SrPdS₂O (#63) | r2SCAN+rVV10 | density of states within about 0.2 eV of the Fermi level 0.408 states/eV per atom
UFe₃B₂ (#191), +4.5% biaxial strain in the (0001) plane | r2SCAN | density of states within about 0.2 eV of the Fermi level 0.728 states/eV per atom | energy relative to the unstrained cell 69.03 meV/atom | mean in-plane stress, positive in tension 21.36 GPa
BaCa₂Hg₄ (#71) | PBEsol | density of states within about 0.2 eV of the Fermi level 0.708 states/eV per atom
ZrPd₅Ga (#123) | SG4 | density of states within about 0.2 eV of the Fermi level 0.177 states/eV per atom | shear modulus (Hill average) 74.31 GPa | Young's modulus (Hill average) 195.4 GPa | elastic constant C11 253.1 GPa | elastic constant C12 140.1 GPa | elastic constant C13 136.7 GPa
Nb₃Cr₂ (#139) | optB88-vdW | density of states within about 0.2 eV of the Fermi level 0.971 states/eV per atom
MoPd (#221) | MS2 | density of states within about 0.2 eV of the Fermi level 1.614 states/eV per atom | mean Fermi velocity 3.514 10⁵ m/s
ZrZn2Ga (P63/mmc), on the lattice of ZrCu2Ga | r2SCAN | density of states within about 0.2 eV of the Fermi level 0.474 states/eV per atom
CuAg3 (Pm-3m) | WC (remark: doubtful) | density of states within about 0.2 eV of the Fermi level 0.341 states/eV per atom